Task: estimate the r²SCAN+D3(BJ) result for SbInSe<sub>2</sub>Te (space group No. 8) (remark: without LO-TO splitting).
Answer: highest-frequency Γ mode without LO–TO splitting 202 1/cm